Formula & Symmetry & Case & Method & Remark & Result & experiment \\
\hline
Hf2KO6Sc & Amm2, #38 & - & mBJ & - & direction-averaged hole mass mh (harmonic mean) 2.056 m₀ & - \\
NbO10Ta2V & Pm, #6 & biaxially strained by -1% in the (100) plane & DFT (PBE) & doubtful & direction-averaged hole mass mh (harmonic mean) 3.413 m₀ & - \\
Al2CS & P3m1 & -1.6% biaxial strain in the (11-20) plane & DFT (PBEsol) & doubtful & direction-averaged hole mass mh (harmonic mean) 0.532 m₀ & - \\
InN8Sc3Y4 & P2/m, #10 & +2% strain applied along the [001] axis & DFT (PBEsol) & - & direction-averaged hole mass mh (harmonic mean) 0.426 m₀; strain energy per atom 5.076 meV per atom; uniaxial stress σ (positive in tension) 6.496 GPa & - \\
ordered Sn0.2Si0.8C & P3m1, #156 & - & optB88-vdW & - & direction-averaged hole mass mh (harmonic mean) 0.604 m₀ & - \\
GaScO3 & R32 & - & DFT (PBE) & doubtful & direction-averaged hole mass mh (harmonic mean) 1.393 m₀ & - \\
Br3Cl3Cs2Sn2 & Pmmm, #47 & - & PBE+D3 & - & direction-averaged hole mass mh (harmonic mean) 0.063 m₀; energy per atom referenced to the P-4m2 atomic arrangement -2.685 meV per atom & - \\
ordered In0.25Ga0.75As & P3m1, #156 & - & r2SCAN meta-GGA & - & direction-averaged hole mass mh (harmonic mean) 0.128 m₀ & - \\
BN4Sc3 & Pm, #6 & 3 GPa & DFT (PBEsol) & - & direction-averaged hole mass mh (harmonic mean) 0.967 m₀ & - \\
In3GaAlP5 & Imm2 & +5.4% shear strain between [100] and [010] & DFT (PBEsol) & - & direction-averaged hole mass mh (harmonic mean) 0.179 m₀; strain energy per atom 5.374 meV per atom; shear stress τ 1.373 GPa & - \\
ordered WS0.75Se1.25 & P3m1, #156 & biaxially strained by -2% in the (0001) plane & r²SCAN+D3(BJ) & - & direction-averaged hole mass mh (harmonic mean) 0.976 m₀; strain energy per atom 13.84 meV per atom; mean in-plane stress σ∥ (positive = tensile) -5.772 GPa & - \\
ferroelectric LiNbO3 & R3c, #161 & -3% strain applied along the [1-100] axis & DFT-LDA & - & direction-averaged hole mass mh (harmonic mean) 1.789 m₀ & - \\
Cd6S5Se & P3m1 & - & PBE+D3(BJ) & - & direction-averaged hole mass mh (harmonic mean) 0.353 m₀ & - \\
Al4BN6Y & P3m1, #156 & 6 GPa & DFT (PBE) & - & direction-averaged hole mass mh (harmonic mean) 1.038 m₀ & - \\
CdF2 & Pbcn, #60 & - & DFT (PBEsol) & doubtful & direction-averaged hole mass mh (harmonic mean) 2.527 m₀ & - \\
theta-Al2O3 & C2/m, #12 & under +4.5% shear between [010] and [100] & r2SCAN meta-GGA & - & direction-averaged hole mass mh (harmonic mean) 3.810 m₀ & - \\
ordered Ga0.5Al0.5N & P3m1, #156 & - & GLLB-SC & - & direction-averaged hole mass mh (harmonic mean) 0.776 m₀ & - \\
O5Ta2 & Cmmm, #65 & under biaxial strain of +2% in the (100) plane, other dimensions fixed & DFT (PBE) & doubtful & direction-averaged hole mass mh (harmonic mean) 2.347 m₀ & - \\
Sc2O2Se & I4/mmm & at 10 GPa & mBJ & - & direction-averaged hole mass mh (harmonic mean) 0.521 m₀ & - \\
Hf3O8Sn & Pm-3m, #221 & - & r2SCAN meta-GGA & - & direction-averaged hole mass mh (harmonic mean) 0.908 m₀ & - \\
LuTaO4 & P-4m2 & - & r2SCAN meta-GGA & - & direction-averaged hole mass mh (harmonic mean) 1.488 m₀ & - \\
wurtzite AlSb & P6_3mc, #186 & - & AM05 & - & direction-averaged hole mass mh (harmonic mean) 0.209 m₀ & AlSb (F-43m): hole mass = 0.4 m_e \\
KCuH2O2 & Pm & - & r2SCAN meta-GGA & doubtful & direction-averaged hole mass mh (harmonic mean) 3.572 m₀ & - \\
ordered Si0.25Ge0.75O2 & Immm, #71 & under biaxial strain of -3% in the (001) plane, other dimensions fixed & PBEsol+D3 & - & direction-averaged hole mass mh (harmonic mean) 1.260 m₀; strain energy per atom 40.52 meV per atom; mean in-plane stress σ∥ (positive = tensile) -25.62 GPa & - \\